antifluorite Li2S (Fm-3m), (110) surface, 22.1 Å film by PBEsol+D3(BJ) -> ionization potential 5.37 eV